Computed values

Au2V3 (space group I4/mmm, tetragonal)
functional: SevenNet-l3i5 (machine-learned potential)
remark: doubtful: it relaxed to a cell whose proportions differ from the given one's by over 8%
single-crystal elastic constant C44: 69.01 GPa
ν (Hill average): 0.400
longitudinal sound speed in the polycrystalline material: 4.534 km/s
polycrystalline transverse sound velocity: 1.849 km/s
elastic Debye temperature θD: 251.0 K

NaTlI2 (space group R3m)
functional: PET-MAD-S 1.6 (machine-learned potential)
single-crystal elastic constant C44: 5.58 GPa
ν (Hill average): 0.322
longitudinal sound speed in the polycrystalline material: 2.147 km/s
polycrystalline transverse sound velocity: 1.100 km/s
elastic Debye temperature θD: 108.5 K

Mg2SnSiN4 (space group I-42m)
functional: PET-OMat-S+D3(BJ) (machine-learned potential)
single-crystal elastic constant C44: 111.7 GPa
ν (Hill average): 0.279
longitudinal sound speed in the polycrystalline material: 7.770 km/s
polycrystalline transverse sound velocity: 4.300 km/s
elastic Debye temperature θD: 621.2 K

AuCuDy2 (space group Fm-3m, cubic)
functional: hybrid DFT (HSE06)
single-crystal elastic constant C44: 42.51 GPa
maximum local spin moment: 4.925 μB
ν (Hill average): 0.269
longitudinal sound speed in the polycrystalline material: 3.537 km/s
polycrystalline transverse sound velocity: 1.989 km/s
elastic Debye temperature θD: 233.8 K

Co3Pt2 (space group R-3m, rhombohedral)
functional: MACE-MPA-0 (machine-learned potential)
single-crystal elastic constant C44: 93.53 GPa
ν (Hill average): 0.296
longitudinal sound speed in the polycrystalline material: 5.093 km/s
polycrystalline transverse sound velocity: 2.740 km/s
elastic Debye temperature θD: 384.8 K

Be5S4Te (space group I-4m2, tetragonal)
functional: SevenNet-0 (machine-learned potential)
single-crystal elastic constant C44: 50.28 GPa
ν (Hill average): 0.275
longitudinal sound speed in the polycrystalline material: 6.743 km/s
polycrystalline transverse sound velocity: 3.756 km/s
elastic Debye temperature θD: 495.8 K

LaBaSi2Ge2 (space group P-3m1, trigonal)
functional: PET-OMat-S (machine-learned potential)
single-crystal elastic constant C44: 40.17 GPa
ν (Hill average): 0.319
longitudinal sound speed in the polycrystalline material: 3.909 km/s
polycrystalline transverse sound velocity: 2.014 km/s
elastic Debye temperature θD: 229.2 K

Ti2MoB6 (space group P6/mmm)
functional: MACE-MPA-0 (machine-learned potential)
single-crystal elastic constant C44: 282.7 GPa
ν (Hill average): 0.157
longitudinal sound speed in the polycrystalline material: 10.76 km/s
polycrystalline transverse sound velocity: 6.863 km/s
elastic Debye temperature θD: 1095 K

AlRuTa (space group I4mm, tetragonal)
functional: PET-MAD-S 1.6 (machine-learned potential)
single-crystal elastic constant C44: 103.4 GPa
ν (Hill average): 0.270
longitudinal sound speed in the polycrystalline material: 5.188 km/s
polycrystalline transverse sound velocity: 2.911 km/s
elastic Debye temperature θD: 389.8 K

Cu4PdSr (space group P-6m2, hexagonal)
functional: PET-OMat-S (machine-learned potential)
single-crystal elastic constant C44: 40.77 GPa
ν (Hill average): 0.318
longitudinal sound speed in the polycrystalline material: 4.257 km/s
polycrystalline transverse sound velocity: 2.199 km/s
elastic Debye temperature θD: 287.0 K

Ga5Al3N7As (space group P3m1)
functional: MACE-MPA-0 (machine-learned potential)
single-crystal elastic constant C44: 54.95 GPa
ν (Hill average): 0.279
estimated Vickers hardness (empirical correlation): 10.36 GPa
longitudinal sound speed in the polycrystalline material: 6.686 km/s
polycrystalline transverse sound velocity: 3.700 km/s
elastic Debye temperature θD: 529.2 K

Ti3Zr3Si2P (space group P-62m, hexagonal)
functional: PET-OMat-S (machine-learned potential)
single-crystal elastic constant C44: 102.3 GPa
ν (Hill average): 0.250
longitudinal sound speed in the polycrystalline material: 6.778 km/s
polycrystalline transverse sound velocity: 3.912 km/s
elastic Debye temperature θD: 500.9 K

Zn3LiPd2Y6 (space group I4mm, tetragonal)
functional: MACE-MPA-0 (machine-learned potential)
single-crystal elastic constant C44: 32.48 GPa
ν (Hill average): 0.276
longitudinal sound speed in the polycrystalline material: 4.138 km/s
polycrystalline transverse sound velocity: 2.303 km/s
elastic Debye temperature θD: 269.3 K

Ag2GeCdCl6 (space group R3, rhombohedral)
functional: MACE-MPA-0 (machine-learned potential)
single-crystal elastic constant C44: 7.33 GPa
ν (Hill average): 0.398
longitudinal sound speed in the polycrystalline material: 3.433 km/s
polycrystalline transverse sound velocity: 1.412 km/s
elastic Debye temperature θD: 162.1 K

GaCdSbS (space group R3m, rhombohedral)
functional: PET-MAD-S 1.6 (machine-learned potential)
single-crystal elastic constant C44: 20.36 GPa
ν (Hill average): 0.298
longitudinal sound speed in the polycrystalline material: 4.019 km/s
polycrystalline transverse sound velocity: 2.156 km/s
elastic Debye temperature θD: 238.4 K

Zn6S4SeTe (space group P3m1, trigonal)
functional: Stillinger-Weber (force field)
single-crystal elastic constant C44: 28.04 GPa
ν (Hill average): 0.341
longitudinal sound speed in the polycrystalline material: 5.665 km/s
polycrystalline transverse sound velocity: 2.780 km/s
elastic Debye temperature θD: 331.6 K

SnGeC6 (space group P3m1, trigonal)
functional: PET-MAD-S 1.6 (machine-learned potential)
single-crystal elastic constant C44: 123.6 GPa
ν (Hill average): 0.270
longitudinal sound speed in the polycrystalline material: 7.837 km/s
polycrystalline transverse sound velocity: 4.401 km/s
elastic Debye temperature θD: 682.8 K

Pt6SrB2 (space group P6/mmm, hexagonal)
functional: SevenNet-0 (machine-learned potential)
single-crystal elastic constant C44: 13.69 GPa
ν (Hill average): 0.403

rhombohedral TiBaO3, at a pressure of 15 GPa
functional: PET-OMAD-S (machine-learned potential)
single-crystal elastic constant C44: 135.2 GPa
ν (Hill average): 0.255
longitudinal sound speed in the polycrystalline material: 7.949 km/s
polycrystalline transverse sound velocity: 4.559 km/s
elastic Debye temperature θD: 665.2 K
observed: TiBaO3 (P4mm) at ambient pressure: longitudinal speed of sound 5.5 km/s, transverse speed of sound 2.9 km/s; TiBaO3 (tetragonal, P4mm) at ambient pressure: Poisson's ratio 0.332 (polycrystal, 293 K, isotropic average from single-crystal data)

GaCuAu (space group P3m1, trigonal)
functional: DFT (PBEsol)
single-crystal elastic constant C44: 7.41 GPa
polarization-averaged intraband plasma energy: 7.278 eV
free-carrier plasma energy in the ab plane: 7.696 eV
unscreened plasma frequency along c: 6.358 eV
ρ × λ (directional average): 9.836 10⁻¹⁶ Ω m²
product of resistivity and electron mean free path in the ab plane: 9.429 10⁻¹⁶ Ω m²

Ga2CdGeO6 (space group P-3m1, trigonal)
functional: SevenNet-l3i5+D3(BJ) (machine-learned potential)
single-crystal elastic constant C44: 25.07 GPa
ν (Hill average): 0.308

Mn2Sc3Mg (space group P4/mmm, tetragonal)
functional: PET-OMat-S (machine-learned potential)
single-crystal elastic constant C44: 45.50 GPa
ν (Hill average): 0.268
longitudinal sound speed in the polycrystalline material: 4.634 km/s
polycrystalline transverse sound velocity: 2.607 km/s
elastic Debye temperature θD: 322.2 K

RuV2Ti2 (space group R-3m, rhombohedral)
functional: MACE-MPA-0 (machine-learned potential)
single-crystal elastic constant C44: 30.56 GPa
ν (Hill average): 0.378
longitudinal sound speed in the polycrystalline material: 5.398 km/s
polycrystalline transverse sound velocity: 2.388 km/s
elastic Debye temperature θD: 327.8 K

CaLiZrIn (space group F-43m)
functional: hybrid DFT (HSE06)
single-crystal elastic constant C44: 44.41 GPa
ν (Hill average): 0.238
longitudinal sound speed in the polycrystalline material: 4.681 km/s
polycrystalline transverse sound velocity: 2.743 km/s
elastic Debye temperature θD: 314.2 K

PtNiH6 (space group R-3, rhombohedral)
functional: SevenNet-l3i5 (machine-learned potential)
single-crystal elastic constant C44: 29.75 GPa
ν (Hill average): 0.371
longitudinal sound speed in the polycrystalline material: 3.365 km/s
polycrystalline transverse sound velocity: 1.522 km/s
elastic Debye temperature θD: 254.9 K

Ta2Mn3Be (space group R-3m)
functional: MACE-MPA-0 (machine-learned potential)
single-crystal elastic constant C44: 50.27 GPa
ν (Hill average): 0.365
longitudinal sound speed in the polycrystalline material: 4.770 km/s
polycrystalline transverse sound velocity: 2.198 km/s
elastic Debye temperature θD: 316.9 K

CdInPTe (space group R3m)
functional: DFT-LDA
single-crystal elastic constant C44: 18.06 GPa
ν (Hill average): 0.330
longitudinal sound speed in the polycrystalline material: 3.906 km/s
polycrystalline transverse sound velocity: 1.968 km/s
elastic Debye temperature θD: 215.2 K

Sn2AsS (space group R-3m, rhombohedral)
functional: SevenNet-0 (machine-learned potential)
single-crystal elastic constant C44: 31.33 GPa
ν (Hill average): 0.290
longitudinal sound speed in the polycrystalline material: 3.535 km/s
polycrystalline transverse sound velocity: 1.922 km/s
elastic Debye temperature θD: 220.1 K

Mg2CuSn (space group P4/mmm)
functional: hybrid DFT (HSE06)
remark: doubtful: it relaxed to a cell whose proportions differ from the given one's by over 8%
single-crystal elastic constant C44: 21.92 GPa

Ir3PtGa4 (space group P4/mmm)
functional: PET-OMat-S (machine-learned potential)
single-crystal elastic constant C44: 39.86 GPa
ν (Hill average): 0.383
longitudinal sound speed in the polycrystalline material: 4.190 km/s
polycrystalline transverse sound velocity: 1.822 km/s
elastic Debye temperature θD: 250.8 K

LiNa2Sb (space group F-43m, cubic)
functional: hybrid DFT (HSE06)
single-crystal elastic constant C44: 20.57 GPa
ν (Hill average): 0.277
longitudinal sound speed in the polycrystalline material: 3.791 km/s
polycrystalline transverse sound velocity: 2.106 km/s
elastic Debye temperature θD: 245.7 K

TlMgLiF4 (space group I4mm, tetragonal)
functional: DFT (PBEsol)
single-crystal elastic constant C44: -0.88 GPa